Within binary-encounter-Bethe (BEB) theory on G0W0 levels//ωB97X-D3(BJ), gaseous ClO3 (name: chlorine trioxide) (remark: not checked against measurements) is found to have an electron energy at which the ionization cross section peaks of 100 eV.
gaseous SiCl2(OMe) (name: dichloro(methoxo)silicon) was studied in binary-encounter-Bethe (BEB) theory on G0W0 levels//ωB97X-D3(BJ) (remark: not checked against measurements), where its electron energy at which the ionization cross section peaks equals 72 eV.
Within binary-encounter-Bethe (BEB) theory on G0W0 levels//ωB97X-D3(BJ), gaseous AlF3(C2H4) (name: (ethylene)trifluoroaluminium) (remark: not checked against measurements) is found to have an electron energy at which the ionization cross section peaks of 96 eV.
Within binary-encounter-Bethe (BEB) theory on G0W0 levels//ωB97X-D3(BJ), gaseous C2H3Cl (name: chloroethylene) (remark: not checked against measurements) is found to have an electron energy at which the ionization cross section peaks of 71 eV.
gaseous HCOOMe (name: methyl formate) was studied in binary-encounter-Bethe (BEB) theory on G0W0 levels//ωB97X-D3(BJ) (remark: not checked against measurements), where its electron energy at which the ionization cross section peaks equals 89 eV.
Within binary-encounter-Bethe (BEB) theory on G0W0 levels//ωB97X-D3(BJ), gaseous Ga(OH)(Me-amd)2 (name: bis(N,N'-dimethylacetamidinato)(hydroxo)gallium) (remark: not checked against measurements) is found to have an electron energy at which the ionization cross section peaks of 76 eV.
gaseous SiPhCl2 (name: dichloro(phenyl)silicon) was studied in binary-encounter-Bethe (BEB) theory on G0W0 levels//ωB97X-D3(BJ) (remark: not checked against measurements), where its electron energy at which the ionization cross section peaks equals 69 eV.
gaseous GaMe2(acac) (name: (acetylacetonato)dimethylgallium) was studied in binary-encounter-Bethe (BEB) theory on G0W0 levels//ωB97X-D3(BJ) (remark: not checked against measurements), where its electron energy at which the ionization cross section peaks equals 78 eV.
gaseous GaMe2(StBu) (name: (tert-butanethiolato)dimethylgallium) was studied in binary-encounter-Bethe (BEB) theory on G0W0 levels//ωB97X-D3(BJ) (remark: not checked against measurements), where its electron energy at which the ionization cross section peaks equals 70 eV.
Within binary-encounter-Bethe (BEB) theory on G0W0 levels//ωB97X-D3(BJ), gaseous SbH2Br (name: bromodihydridoantimony) (remark: not checked against measurements) is found to have an electron energy at which the ionization cross section peaks of 56 eV.
gaseous BeMe2 (name: dimethylberyllium) was studied in binary-encounter-Bethe (BEB) theory on G0W0 levels//ωB97X-D3(BJ) (remark: not checked against measurements), where its electron energy at which the ionization cross section peaks equals 68 eV.
Within binary-encounter-Bethe (BEB) theory on G0W0 levels//ωB97X-D3(BJ), gaseous BH2Ph (name: phenylborane) (remark: not checked against measurements) is found to have an electron energy at which the ionization cross section peaks of 71 eV.
gaseous Zn(allyl) (name: (allyl)zinc) was studied in binary-encounter-Bethe (BEB) theory on G0W0 levels//ωB97X-D3(BJ) (remark: not checked against measurements), where its electron energy at which the ionization cross section peaks equals 72 eV.
Within binary-encounter-Bethe (BEB) theory on G0W0 levels//ωB97X-D3(BJ), gaseous SeH(OSiMe3) (name: hydrido(trimethylsiloxo)selenium) (remark: not checked against measurements) is found to have an electron energy at which the ionization cross section peaks of 70 eV.
gaseous SiH2(NMe3) (name: dihydrido(trimethylamine)silicon) was studied in binary-encounter-Bethe (BEB) theory on G0W0 levels//ωB97X-D3(BJ) (remark: not checked against measurements), where its electron energy at which the ionization cross section peaks equals 65 eV.
gaseous BHI2 (name: diiodoborane) was studied in binary-encounter-Bethe (BEB) theory on G0W0 levels//ωB97X-D3(BJ) (remark: not checked against measurements), where its electron energy at which the ionization cross section peaks equals 55 eV.
Within binary-encounter-Bethe (BEB) theory on G0W0 levels//ωB97X-D3(BJ), gaseous AsCl2(NHtBu) (name: (tert-butylamino)dichloroarsine) (remark: not checked against measurements) is found to have an electron energy at which the ionization cross section peaks of 70 eV.
gaseous Si2H3 (name: disilenyl radical) was studied in binary-encounter-Bethe (BEB) theory on G0W0 levels//ωB97X-D3(BJ) (remark: not checked against measurements), where its electron energy at which the ionization cross section peaks equals 50 eV.
gaseous Te(SiMe3) (name: (trimethylsilyl)tellurium) was studied in binary-encounter-Bethe (BEB) theory on G0W0 levels//ωB97X-D3(BJ) (remark: not checked against measurements), where its electron energy at which the ionization cross section peaks equals 60 eV.
Within binary-encounter-Bethe (BEB) theory on G0W0 levels//ωB97X-D3(BJ), gaseous n-C3F7OCH3 (name: heptafluoropropyl methyl ether) (remark: not checked against measurements) is found to have an electron energy at which the ionization cross section peaks of 112 eV.
gaseous Mg(OH)(hfac) (name: (hexafluoroacetylacetonato)(hydroxo)magnesium) was studied in binary-encounter-Bethe (BEB) theory on G0W0 levels//ωB97X-D3(BJ) (remark: not checked against measurements), where its electron energy at which the ionization cross section peaks equals 102 eV.
Within binary-encounter-Bethe (BEB) theory on G0W0 levels//ωB97X-D3(BJ), gaseous InCl2(OMe) (name: dichloro(methoxo)indium) (remark: not checked against measurements) is found to have an electron energy at which the ionization cross section peaks of 77 eV.
Within binary-encounter-Bethe (BEB) theory on G0W0 levels//ωB97X-D3(BJ), gaseous AlHF2 (name: difluorohydridoaluminium) (remark: not checked against measurements) is found to have an electron energy at which the ionization cross section peaks of 98 eV.
Within binary-encounter-Bethe (BEB) theory on G0W0 levels//ωB97X-D3(BJ), gaseous SnCl2(OH) (name: dichloro(hydroxo)tin) (remark: not checked against measurements) is found to have an electron energy at which the ionization cross section peaks of 70 eV.
Within binary-encounter-Bethe (BEB) theory on G0W0 levels//ωB97X-D3(BJ), gaseous AsHMe2 (name: dimethylarsine) (remark: not checked against measurements) is found to have an electron energy at which the ionization cross section peaks of 64 eV.
Within binary-encounter-Bethe (BEB) theory on Hartree-Fock orbitals with an ωB97M-V threshold, gaseous Te(OH)(OtBu) (name: (tert-butoxo)(hydroxo)tellurium) (remark: not checked against measurements) is found to have an electron energy at which the ionization cross section peaks of 76 eV.
Within binary-encounter-Bethe (BEB) theory on G0W0 levels//ωB97X-D3(BJ), gaseous CI2 (name: diiodomethylene) (remark: not checked against measurements) is found to have an electron energy at which the ionization cross section peaks of 56 eV.
gaseous SnOCl2 (name: dichlorooxotin) was studied in binary-encounter-Bethe (BEB) theory on G0W0 levels//ωB97X-D3(BJ) (remark: not checked against measurements), where its electron energy at which the ionization cross section peaks equals 71 eV.
gaseous BOF (name: fluorooxoboron) was studied in binary-encounter-Bethe (BEB) theory on G0W0 levels//ωB97X-D3(BJ) (remark: not checked against measurements), where its electron energy at which the ionization cross section peaks equals 103 eV.
gaseous Zn(CH2Ph)Cl (name: (benzyl)chlorozinc) was studied in binary-encounter-Bethe (BEB) theory on G0W0 levels//ωB97X-D3(BJ) (remark: not checked against measurements), where its electron energy at which the ionization cross section peaks equals 74 eV.
Within binary-encounter-Bethe (BEB) theory on G0W0 levels//ωB97X-D3(BJ), gaseous Te(vinyl)2 (name: divinyltellurium) (remark: not checked against measurements) is found to have an electron energy at which the ionization cross section peaks of 63 eV.
gaseous Si(OMe)3(OiPr) (name: isopropoxytrimethoxysilane) was studied in binary-encounter-Bethe (BEB) theory on G0W0 levels//ωB97X-D3(BJ) (remark: not checked against measurements), where its electron energy at which the ionization cross section peaks equals 81 eV.